Computed values

We ran r²SCAN+U on Na₂NpSnO₆ [No. 14] and found that its mean Bader charge (Na) is 0.89 e, its mean Bader charge (Np) is 2.86 e, its mean Bader charge (Sn) is 2.60 e and its mean Bader charge (O) is -1.21 e.

We ran r2SCAN on GdCuO₃ [No. 62] and found that its mean Bader charge (Gd) is 2.19 e, its mean Bader charge (Cu) is 1.29 e and its mean Bader charge (O) is -1.16 e.

When ZrTaB₃ [No. 63] is calculated with r2SCAN, the mean Bader charge (Zr) is 1.67 e, the mean Bader charge (Ta) is 1.14 e and the mean Bader charge (B) is -0.94 e.

We ran r2SCAN on Sr2Ni4GeSi [P-3m1] and found that its mean Bader charge (Sr) is 1.35 e, its mean Bader charge (Ni) is -0.51 e, its mean Bader charge (Ge) is -0.42 e and its mean Bader charge (Si) is -0.25 e.

We ran r2SCAN on ZrMn4Al [F-43m] and found that its mean Bader charge (Zr) is 1.30 e, its mean Bader charge (Mn) is -0.41 e and its mean Bader charge (Al) is 0.33 e.

When NaBaB₅O₉ [No. 14] is calculated with r2SCAN, the mean Bader charge (Na) is 0.91 e, the mean Bader charge (Ba) is 1.67 e, the mean Bader charge (B) is 2.42 e and the mean Bader charge (O) is -1.63 e.

When Mg₈Au₃Bi₂ [No. 65] is calculated with r2SCAN, the mean Bader charge (Mg) is 1.53 e, the mean Bader charge (Au) is -2.53 e and the mean Bader charge (Bi) is -2.32 e.

When AgScSe2 [Cm] is calculated with r2SCAN, the mean Bader charge (Ag) is 0.34 e, the mean Bader charge (Sc) is 1.81 e and the mean Bader charge (Se) is -1.07 e.

When TlSrPuCl₆ [No. 163] is calculated with r²SCAN+U, the mean Bader charge (Tl) is 0.81 e, the mean Bader charge (Sr) is 1.64 e, the mean Bader charge (Pu) is 2.07 e and the mean Bader charge (Cl) is -0.75 e.

We ran r2SCAN on KLiBe₂F₆ [No. 15] and found that its mean Bader charge (K) is 0.90 e, its mean Bader charge (Li) is 0.93 e, its mean Bader charge (Be) is 1.79 e and its mean Bader charge (F) is -0.90 e.

We ran r2SCAN on SrCaSi [No. 62] and found that its mean Bader charge (Sr) is 1.30 e, its mean Bader charge (Ca) is 1.29 e and its mean Bader charge (Si) is -2.59 e.

When Ag₂F₅ [No. 2] is calculated with r2SCAN, the mean Bader charge (Ag) is 1.44 e and the mean Bader charge (F) is -0.58 e.